Calculated properties

Calculations on S-substituted InN (P63mc, N-site dopant fraction 2.78%, dopant density 8.9×10²⁰ cm⁻³) (periodically repeated neutral dopants, lattice constants fixed at the undoped r2SCAN values, no SOC) with HSE06 on r2SCAN geometries (remark: this method missed its lab check) yield a Fermi energy EF above the valence-band maximum (VBM) of 2.202 eV, an optical band gap widening of 1.712 eV, an electron Drude effective mass of 0.380 m_e and an unscreened Drude plasma energy of 1.80 eV.

Calculations on CdTe (F-43m) with I on 3.12% of the Te sites (4.5×10²⁰ cm⁻³) (periodic array of neutral dopants, at the undoped r2SCAN+rVV10 lattice, no spin-orbit coupling) with DFT (r2SCAN) (remark: the same calculation in HSE06 missed its lab check; the sampled k-points may miss some valleys) yield a Fermi energy EF above the valence-band maximum (VBM) of 2.202 eV, an optical band gap widening of 1.100 eV, an electron Drude effective mass of 0.364 m_e and an unscreened Drude plasma energy of 1.31 eV.

Calculations on the P-4m2 phase of GaAlAs2 with silicon substituted for 3.12% of its gallium atoms (3.4×10²⁰ dopants per cm³) (ordered alloy, periodically repeated neutral dopants, lattice constants fixed at the undoped r2SCAN values, no SOC) with DFT (r2SCAN) (remark: the same calculation in HSE06 missed its lab check; the sampled k-points may miss some valleys) yield a Fermi energy EF above the valence-band maximum (VBM) of 1.746 eV, an optical band gap widening of 0.253 eV, an electron Drude effective mass of 0.288 m_e and an unscreened Drude plasma energy of 1.28 eV.

With TASK on r2SCAN geometries, we obtain for Zn2SnO4 (P4122):Ce_Zn 12.5%, 3.1×10²¹ cm⁻³ (charge-neutral periodic doping, site bonded to 4 oxygen atoms, cell fixed to the undoped r2SCAN lattice, no spin-orbit interaction) (remark: the same calculation in HSE06 missed its lab check) a Fermi energy EF above the valence-band maximum (VBM) of 4.680 eV, an optical band gap widening of 1.786 eV, an electron Drude effective mass of 0.641 m_e and an unscreened Drude plasma energy of 2.58 eV.

Calculations on Sb-doped rutile GeO2 (P42/mnm) with 2.08% of the Ge sites substituted (7.5×10²⁰ cm⁻³) (periodically repeated neutral dopants, lattice constants fixed at the undoped r2SCAN values, no SOC) with DFT (r2SCAN) (remark: the same calculation in HSE06 missed its lab check) yield a Fermi energy EF above the valence-band maximum (VBM) of 3.297 eV, an optical band gap widening of 0.996 eV, an electron Drude effective mass of 0.417 m_e and an unscreened Drude plasma energy of 1.57 eV.

With DFT (r2SCAN), we obtain for AlSb (F-43m) with Te on 3.12% of the Sb sites (5.4×10²⁰ cm⁻³) (periodic array of neutral dopants, at the undoped r2SCAN+rVV10 lattice, no spin-orbit coupling) (remark: the same calculation in HSE06 missed its lab check; the sampled k-points may miss some valleys) a Fermi energy EF above the valence-band maximum (VBM) of 1.652 eV, an electron Drude effective mass of 0.421 m_e and an unscreened Drude plasma energy of 1.32 eV.

With DFT (r2SCAN), we obtain for a 3C-SiC crystal (F-43m) with 1.5×10²¹ selenium atoms per cubic centimeter incorporated on 3.12% of its carbon sites (periodically repeated neutral dopants, lattice constants fixed at the undoped r2SCAN values, no SOC) (remark: the same calculation in HSE06 missed its lab check; the Fermi level is uncertain) a Fermi energy EF above the valence-band maximum (VBM) of 2.349 eV.

With TASK on r2SCAN geometries, we obtain for InSb (F-43m) with S on 1.56% of the Sb sites (2.3×10²⁰ cm⁻³) (periodic array of neutral dopants, at the undoped r2SCAN+rVV10 lattice, no spin-orbit coupling) (remark: the same calculation in HSE06 missed its lab check; the Fermi level is uncertain; the sampled k-points may miss some valleys) a Fermi energy EF above the valence-band maximum (VBM) of 1.280 eV and an optical band gap widening of 0.941 eV.

With DFT (r2SCAN), we obtain for InAlP2 (P-4m2) with Si on 3.12% of the Al sites (3.4×10²⁰ cm⁻³) (ordered alloy, periodic array of neutral dopants, at the undoped r2SCAN lattice, no spin-orbit coupling) (remark: the same calculation in HSE06 missed its lab check; the sampled k-points may miss some valleys) a Fermi energy EF above the valence-band maximum (VBM) of 2.050 eV, an electron Drude effective mass of 0.460 m_e and an unscreened Drude plasma energy of 1.01 eV.

Calculations on InN (P63mc) with Sn on 1.39% of the In sites (4.5×10²⁰ cm⁻³) (periodic array of neutral dopants, at the undoped r2SCAN lattice, no spin-orbit coupling) with TASK on r2SCAN geometries (remark: the same calculation in HSE06 missed its lab check) yield a Fermi energy EF above the valence-band maximum (VBM) of 1.729 eV, an optical band gap widening of 1.251 eV, an electron Drude effective mass of 0.308 m_e and an unscreened Drude plasma energy of 1.41 eV.

Calculations on In2O3 (Ia-3) with Ti on 1.56% of the In sites (4.8×10²⁰ cm⁻³) (periodic array of neutral dopants, site beside 6 O, at the undoped r2SCAN lattice, site symmetry 2, no spin-orbit coupling) with DFT (r2SCAN) (remark: the same calculation in HSE06 missed its lab check; another form is close in energy, and other methods may prefer it) yield a Fermi energy EF above the valence-band maximum (VBM) of 2.503 eV, an optical band gap widening of 0.865 eV, an electron Drude effective mass of 0.338 m_e and an unscreened Drude plasma energy of 1.39 eV.

With LAK on r2SCAN geometries, we obtain for H-substituted ZnO (P63mc, O-site dopant fraction 1.39%, dopant density 5.9×10²⁰ cm⁻³) (periodically repeated neutral dopants, lattice constants fixed at the undoped r2SCAN values, no SOC) (remark: the same calculation in HSE06 missed its lab check) a Fermi energy EF above the valence-band maximum (VBM) of 2.324 eV, an optical band gap widening of 0.949 eV, an electron Drude effective mass of 0.429 m_e and an unscreened Drude plasma energy of 1.37 eV.

Calculations on Zr-substituted α-Ga2O3 (R-3c) ([Zr] = 2.6×10²¹ cm⁻³, 6.25% of Ga sites) (periodically repeated neutral dopants, lattice constants fixed at the undoped r2SCAN values, no SOC) with HSE06 on r2SCAN geometries (remark: this method missed its lab check; the Fermi level is uncertain) yield a Fermi energy EF above the valence-band maximum (VBM) of 6.413 eV.

With DFT (r2SCAN), we obtain for ZnO (P63mc) with Ti on 6.25% of the Zn sites (2.6×10²¹ cm⁻³) (periodic array of neutral dopants, at the undoped r2SCAN lattice, site symmetry m, no spin-orbit coupling) (remark: the same calculation in HSE06 missed its lab check; another form is close in energy, and other methods may prefer it) a Fermi energy EF above the valence-band maximum (VBM) of 2.948 eV, an optical band gap widening of 1.943 eV, an electron Drude effective mass of 0.620 m_e and an unscreened Drude plasma energy of 2.43 eV.

Calculations on Si-substituted AlAs (F-43m, 3.12% Si occupancy on the Al site, 6.8×10²⁰ cm⁻³) (periodically repeated neutral dopants, lattice constants fixed at the undoped r2SCAN values, no SOC) with LAK on r2SCAN geometries (remark: the same calculation in HSE06 missed its lab check) yield a Fermi energy EF above the valence-band maximum (VBM) of 2.393 eV, an electron Drude effective mass of 0.488 m_e and an unscreened Drude plasma energy of 1.39 eV.

With LAK on r2SCAN geometries, we obtain for Ga-doped wurtzite CdSe (P6₃mc) with Ga on 2.78% of the Cd sites (4.9×10²⁰ cm⁻³) (regular array of uncharged dopant atoms, r2SCAN+rVV10-optimized cell of the undoped host, spin-orbit effects omitted) (remark: the same calculation in HSE06 missed its lab check) a Fermi energy EF above the valence-band maximum (VBM) of 2.359 eV, an optical band gap widening of 1.032 eV, an electron Drude effective mass of 0.354 m_e and an unscreened Drude plasma energy of 1.38 eV.